Simulation summary

PET-OMat-S (machine-learned potential) gives tetragonal Ni2Pt2GeSi3 (space group P4mm, #99) ((001) plane strained biaxially by +2%) an atomic volume of 14.2 A^3/atom.
EAM (force field) gives trigonal Al2TaTi (space group P3m1, #156) (remark: doubtful: it relaxed to a cell whose proportions differ from the given one's by over 8%) an atomic volume of 17.5 A^3/atom.